DFT results

- ZrSiO4 in I41/amd, La on Zr's site next to a vacancy of O, charge -2, spin 1/2, about Cs symmetry: r²SCAN on HSE06 geometries total net spin on lanthanum atoms 0.12 electrons, total net spin on oxygen atoms 0.22 electrons, total net spin on silicon atoms 0.12 electrons, total net spin on zirconium atoms 0.55 electrons